DFT results

ωB97M-V//r²SCAN+rVV10 predicts that the reaction [C2H3O2]* + Ru(acac)2(CO)2 → [C2H3O2]Ru(acac)2(CO)* + CO (Ru(acac)2(CO)2 = bis(acetylacetonato)dicarbonylruthenium) at a full inhibitor layer of acetic acid (bound by AcOH + OH* → C2H3O2* + H2O; 0.7 per nm²) on methylated a-SiO<sub>2</sub> (SiOCH model) with 2.8 Si-CH<sub>3</sub> and 1.4 OH per nm² (slab cell with a surface area of 1.45 nm²) (remark: not checked against measurements; one patch of a glass that a learned potential made; the slab may have a lower form) has a transition-state energy (relative to the separated reactants) of 1.45 eV, a reaction energy (from the separated reactants to the adsorbed products) of 0.29 eV and a reaction energy (from the separated reactants to the separated products) of 0.50 eV. r²SCAN+rVV10 gives MoO2Cl2 adsorbed on a full inhibitor layer of octylphosphonic acid (bound by OctPO3H2 → PC8H18O3* + ½ H2; 5.0 per nm²), less one molecule per cell, on TiN (100), bare (slab cell with a surface area of 1.78 nm²) (remark: its electronic state is in doubt) a shortest distance from the molecule's Cl to an inhibitor's H of 2.72 Å, a height of the precursor's Mo above the undisturbed layer's top heavy atom of -1.1 Å and a net Bader charge of the adsorbed molecule of -0.35 e. transition-state theory on optB88-vdW//r²SCAN+rVV10 predicts that MoF6 adsorbed on (001)-oriented monoclinic HfO<sub>2</sub> with an aminated surface of 3.8 NH<sub>2</sub> bridges and 3.8 OH bridges per nm² (slab cell with a surface area of 1.06 nm²) (remark: not checked against measurements; includes a surface proton's move; the slab has a lower form) has a Arrhenius activation energy of molecular desorption (250 °C) of 1.04 eV, a log10 of the rate constant of molecular desorption in s⁻¹ (150 °C) of 5.4, a log10 of the rate constant of molecular desorption in s⁻¹ (250 °C) of 7.8, a log10 of the rate constant of molecular desorption in s⁻¹ (350 °C) of 9.4 and a log10 of the rate constant of molecular desorption in s⁻¹ (450 °C) of 10.5. r²SCAN+rVV10 gives the reaction Hf(NMe2)4 → Hf(NMe2)3* + NMe2* (Hf(NMe2)4 = tetrakis(dimethylamido)hafnium) on Ru(10-10) (clean surface) (slab cell with a surface area of 0.92 nm²) (remark: not checked against measurements; its electronic state is in doubt; r2SCAN+rVV10's magnetism here may be an artefact) a reaction energy (from the separated reactants to the adsorbed products, with the surface annealed) of -4.58 eV. transition-state theory on rev-vdW-DF2//r²SCAN+rVV10 gives the reaction MoCp2H2 → MoH(C5H5)2* + H* (MoCp2H2 = bis(cyclopentadienyl)dihydridomolybdenum) at a full inhibitor layer of butanethiol (bound by BuSH → C4H9S* + ½ H2; 6.1 per nm²) on W(110) (clean surface) (in-plane cell area 1.48 nm², pressure of the gas 10 Pa) (remark: not checked against measurements; from a constrained structure, not a true saddle; other bonds change too; the final products' energy is unknown; the inhibitors move aside, over an unknown barrier; with estimated vibrations) a log10 of the net rate per site in s⁻¹, ignoring competing reactions (150 °C) of -84.7, a log10 of the net rate per site in s⁻¹, ignoring competing reactions (250 °C) of -68.7 and a log10 of the net rate per site in s⁻¹, ignoring competing reactions (350 °C) of -57.8. rev-vdW-DF2//r²SCAN+rVV10 predicts that the reaction [C2H2N3]* + Ru(tmm)(CO)3 → [C2H2N3]Ru(tmm)(CO)2* + CO (Ru(tmm)(CO)3 = tricarbonyl(trimethylenemethane)ruthenium) at a full inhibitor layer of 1,2,4-triazole (bound by triazole → C2H2N3* + ½ H2; 5.4 per nm²) on Cu(111) (clean surface) (slab cell with a surface area of 1.48 nm²) (remark: not checked against measurements; an unconfirmed saddle) has a transition-state energy (relative to the separated reactants) of 0.90 eV and an activation barrier (from the adsorbed state) of 1.31 eV. rev-vdW-DF2//r²SCAN+rVV10 gives the reaction Ru(EtCp)* + H2 → RuH* + EtCpH on β-Si3N4(0001) with 6.0 OH and 6.0 NH per nm², carrying the product of O-H* + Ru(EtCp)(NC4H4) → O-Ru(EtCp)* + pyrrole (slab cell with a surface area of 1.50 nm²) (remark: not checked against measurements; a spin crossing wasn't calculated; the saddle may be that of another motion; the slab has a lower form) an activation barrier (from the adsorbed state) of 4.00 eV and a transition-state energy (relative to the separated reactants) of 3.46 eV.